Calculated properties

Compound & Symmetry & Case & Method & Remark & Result \\
\hline
Cs3BiTe3 & R3m & - & PBEsol & - & cell volume per atom 46 Å3/atom \\
Zr$_{2}$AuAg & P4mm, #99 & (110) face, thickness t = 4.9 Å & r2SCAN+SOC & - & work function 4.1 eV \\
A15 Ti$_{3}$Pt & - & Ir-for-Pt substitution (IrPt), 1/8 substitution & r2SCAN+D3(BJ)+SOC & - & substitution energy 0.3 eV \\
AuSb$_{4}$Te$_{7}$ & P$\bar{3}$m1, #164 & Sn-for-Sb substitution (SnSb) (site 2 of 2), 1/12 substitution & PET-MAD-S 1.6 (machine-learned potential) & doubtful: it includes the strain energy of another functional's geometry & substitution energy -0.2 eV \\
Ta$_{4}$Co$_{7}$RuAl$_{4}$ & P$\bar{4}$3m, #215 & - & PBEsol & - & density 10.76 g/cc; average nearest-neighbor distance ⟨d$_{NN}$⟩ 2.545 Å; a-axis lattice constant 5.921 Å; average distance d$_{avg}$ from Co to the 8 nearest atoms 2.559 Å; average distance d$_{avg}$ from Ru to the 8 nearest atoms 2.597 Å \\
CaAlSi & I4$_{1}$md, #109 & - & r2SCAN & - & a-axis lattice constant 4.241 Å; c-axis length 14.67 Å \\
CaFePN & P4/nmm, #129 & - & EV93 & - & DOS within ~0.4 eV of E$_{F}$ 0.370 states/eV per atom \\
ordered InP$_{0.5}$Sb$_{0.5}$ & P2$_{1}$/m, #11 & (010) face, thickness t = 11.0 Å & r2SCAN & - & calculated energy band gap 0.0 eV \\
Ba$_{2}$FeBiO$_{6}$ & I4/mmm, #139 & neutral O vacancy (VO), 30-atom supercell, referenced to the pure elements & r2SCAN+rVV10 & not the ground state; doubtful: it includes the strain energy of another functional's geometry & formation energy 1.3 eV \\
HfNb2TiO8 & Pmm2 & neutral Nb vacancy (site 2 of 2), 24-atom cell & PBEsol & - & DOS within ~0.4 eV of E$_{F}$ 0.487 states/eV per atom \\
PdGaAl & I4mm & Zn substituting for Ga, 1 in 9 & r2SCAN & - & DOS within ~0.4 eV of E$_{F}$ 0.228 states/eV per atom \\
W$_{3}$VS$_{5}$Se$_{3}$ & Pm, #6 & neutral Se vacancy ($\mathrm{Vac_{Se}}$) (site 1 of 3), 24-atom supercell, referenced to the pure elements & rVV10 & - & formation energy 2.8 eV \\